Simulation summary

compound & symmetry & case & theory & remark & substitutional energy [eV] \\
\hline
orthorhombic potassium barium bismuth oxide (KBa$_4$Bi$_3$O) & Fmmm, #69 & Eu substitutional on Ba, 1-in-16 replacement & HSE06 & - & 0.14 \\
orthorhombic Pt-Ag-Cu compound PtAg$_2$Cu$_3$ & Pmmm, #47 & Zn substitutional on Ag, 1-in-12 replacement & WC & doubtful: it includes the strain energy of another functional's geometry & -1.04 \\
cubic titanium arsenide (Ti$_4$As$_3$) & I$\bar{4}$3d, #220 & Ga substitutional on As, 1-in-12 replacement & PET-OMAD-S (machine-learned potential) & - & 0.94 \\
cubic IrAsTe & P2$_1$3, #198 & Sb substitutional on As, 1-in-8 replacement & optB88-vdW & doubtful: it includes the strain energy of another functional's geometry & 0.28 \\